compound, symmetry, method, elastic constant C44 [GPa], Poisson's ratio (Hill average), longitudinal speed of sound in a polycrystal [km/s], transverse speed of sound in a polycrystal [km/s], elastic Debye temperature [K]
NbMnCoIn, F-43m, PBEsol, 99.15, 0.305, 5.864, 3.103, 427.9